Simulation summary

Formula, Symmetry, Case, Functional, Remark, Calculated lowest direct bandgap [eV], measured
InGaPAs, P-4m2, +1.5% biaxial strain in the (001) plane, GW (G0W0@PBE), -, 0.924, -
zinc-blende gallium nitride, "F-43m, no. 216", on the lattice of AlN, DFT (PBE), -, 2.176, "unstrained GaN (zincblende, F-43m): band gap 3.3 eV (0 K)"
Hf2KLaO6, "P4/mmm, no. 123", -, DFT (PBE), -, 3.737, -
TiSn3O6, P4/mmm, -, DFT-LDA, -, 1.152, -
As2Ge2Te5, "P-3m1, no. 164", -1% uniaxial strain along [11-20], HSE06@PBE, "doubtful: the step to a band edge, which was taken from another method's bands, may not hold here", 0.582, -
Mo2S3Se, -, "nanosheet, -1.6% uniaxial strain along a shortest lattice vector", HSE06@PBE, -, 2.272, -
BaO6SnZr2, "Pmm2, no. 25", -, DFT-LDA, -, 3.005, -
CaMgTe2, "P3m1, no. 156", +1.2% biaxial strain in the (0001) plane, PBE0@PBE, -, 3.669, -